Calculated properties

When NbPd (P4/nmm, No. 129) is calculated with PBEsol+SOC, the mean atomic volume is 16.2 Å3/atom. When Pd$_3$Cu (Pmm2, No. 25) is calculated with DFT-r2SCAN, the electronic DOS in a window of about ±0.2 eV centered on the Fermi energy is 1.376 states/eV per atom, the average v$_F$ is 2.479 10⁵ m/s, the Voigt–Reuss–Hill shear modulus is 45.87 GPa, the VRH-averaged elastic modulus E is 126.7 GPa, the ν$_H$ is 0.381 and the isotropic aggregate V$_P$ is 4.621 km s⁻¹.